Crystal & Symmetry & Theory & Remark & Total-energy difference E − E_Pca21 [meV per atom] \\
\hline
HfO2 & P42/nmc & DFT-PBEsol & doubtful: it includes the strain energy of another functional's geometry & 26.67 \\
anatase-type ZrO2 & - & WC & doubtful: it includes the strain energy of another functional's geometry & 37.49 \\